Computed values

| Formula | Symmetry | Case | Method | Remark | Result |
|---|---|---|---|---|---|
| wurtzite AlN | P63mc | Ru on Al's site, charge +2, spin 1/2, about Cs symmetry, nucleus: Ru with 4 N at 1.86 to 1.96 Å, part of the defect and with the most spin | r²SCAN on HSE06 geometries | not checked against measurements | quadrupole coupling eQVzz/h of ¹⁰¹Ru 167 MHz |
| 4H-SiC | P63mc | interstitial Ru, 4H polytype, charge +1, spin 1/2, about Cs symmetry, nucleus: Ru with 6 Si at 2.14 to 2.63 Å and 6 C at 2.19 to 2.35 Å, part of the defect and with the most spin | hybrid DFT (HSE06) | not checked against measurements | quadrupole coupling eQVzz/h of ¹⁰¹Ru -106 MHz; field-gradient asymmetry η 0.19 |
| cassiterite (tin dioxide) | - | Ru(Sn) center, charge +1, spin 3/2, about D2h symmetry, nucleus: Ru with 6 O at 1.95 to 1.98 Å, part of the defect and with the most spin | PBEsol on HSE06 geometries | not checked against measurements | quadrupole coupling eQVzz/h of ¹⁰¹Ru 43.1 MHz |